## Pb3SnGe4 in I-42m
DFT-PBE results
remark: doubtful: it includes the strain energy of another functional's geometry
E_f: 0.19 eV atom⁻¹

## ZnInAlS4 in R3m, Ga substituting for In, 1 in 4
DFT-PBE results
calculated energy gap between occupied and unoccupied states: 1.255 eV

## Ge3Si3N8 in C2, neutral Ge vacancy (site 1 of 2), 28-atom cell, from the pure elements
DFT-PBEsol results
remark: doubtful
defect formation enthalpy ΔH_f: 8.44 eV

## GeTe in Cm, substitutional carbon on the germanium site (CGe), -1.5% (11-20) epitaxial strain, dopant fraction 1/16
PET-MAD-S 1.6 (machine-learned potential) results
ΔE_sub: 4.06 eV

## famatinite Cu3SbS4 in I-42m
DFT-PBE results
density of states within about 0.4 eV of the Fermi energy: 0.368 states/eV per atom

## NiFe in Cmmm, (010) surface, 21.5 Å film
DFT-PBE results
specific surface energy: 2.23 J m⁻²

## Ti5Zr3N4 in Amm2
PET-OMat-S (machine-learned potential) results
V/N: 13.9 Å³ per atom

## Ga2ZrSc in Pmmm
DFT-PBEsol results
lattice parameter a: 3.046 Å
b: 3.923 Å
c: 6.060 Å
crystallographic density D_x: 6.319 g/cm3
mean NN distance: 2.905 Å
minimum atomic pair distance r_min: 2.901 Å